Computed values

- amorphous InGaZnO<sub>4</sub> quenched at 3 K/ps, O atom (bonded to 1 In, 2 Ga and 1 Zn; 2.99 Å from the defect) at an O vacancy holding one H (charge +1; as H on metal; the missing O was bonded to 3 Ga; nearest metals Ga at 1.6 Å, Ga at 2.1 Å, Ga at 2.7 Å, Ga at 2.8 Å and In at 3.3 Å): LAK on r2SCAN geometries (remark: such values missed their lab check; a learned potential made the glass; includes a lasting rearrangement of the glass) NQCC C_Q for ¹⁷O -2.28 MHz